1. Zr3IrNi2Zn3 in P-62m, no. 189: PBEsol atomic volume 15.5 A^3/atom
2. PbZn3Te4 in R3m, no. 160: MACE-MPA-0+D3(BJ) (machine-learned potential) atomic volume 32.3 A^3/atom
3. Y2SiS in R-3m: HSE06 atomic volume 23.3 A^3/atom
4. ordered In0.375Ga0.625P0.25As0.75 in R3m, no. 160, biaxial ε_∥ = -0.8%, (0001) plane: PBEsol atomic volume 23.7 A^3/atom
5. TaTiPd2 in P4mm, no. 99: PBEsol atomic volume 15.6 A^3/atom
6. SnCd2Hg2Se5 in I-4m2: PET-OMat-S (machine-learned potential) atomic volume 32.0 A^3/atom
7. MnFeAuAl3 in I4/mmm: SCAN+rVV10 (remark: doubtful) atomic volume 13.6 A^3/atom
8. ordered Fe3Sn0.5Ge0.5 in P4/mmm, no. 123: HSE06 atomic volume 13.7 A^3/atom
9. VWAl in Cmcm: r2SCAN+SOC atomic volume 14.5 A^3/atom
10. Pb2CGe in P-4m2, no. 115: r2SCAN atomic volume 24.9 A^3/atom
11. SnPtSSe3 in P3m1, no. 156: r2SCAN+D3(BJ) atomic volume 23.1 A^3/atom
12. ordered MgSe0.4Te0.6 in I-4m2, no. 119: HSE06 atomic volume 30.6 A^3/atom
13. Ti2TaZrN4 in I4/mmm, no. 139: HISS+SOC atomic volume 10.2 A^3/atom
14. Mg5Pd in P4/mmm, no. 123: PBEsol atomic volume 20.1 A^3/atom
15. full-Heusler Co2MnSb, at a pressure of 6 GPa: HSE06 atomic volume 13.0 A^3/atom
16. SrB2PtO6 in R-3, no. 148, at a pressure of 4 GPa: PET-MAD-S 1.6 (machine-learned potential) atomic volume 11.2 A^3/atom
17. AgCd2AlTe4 in I-42m, no. 121, biaxial ε_∥ = +3%, (001) plane: LDA atomic volume 31.1 A^3/atom
18. AgInRuH6 in P312: optB88-vdW atomic volume 10.3 A^3/atom
19. VIrCo in P6_3/mmc, no. 194, biaxial ε_∥ = -1.5%, (0001) plane: LDA atomic volume 11.6 A^3/atom
20. In2Ga3N5 in Imm2: r2SCAN atomic volume 12.9 A^3/atom
21. MgB2F8 in C2/m, no. 12: PET-MAD-S 1.6+D3(BJ) (machine-learned potential) atomic volume 11.2 A^3/atom
22. CaTaO3 in P4/mbm: HSE06 atomic volume 12.3 A^3/atom
23. BePbSb2 in I-42d, no. 122, biaxial ε_∥ = +2%, (100) plane: r2SCAN-L atomic volume 30.1 A^3/atom
24. AsCrF6 in R-3, no. 148: PBEsol atomic volume 13.3 A^3/atom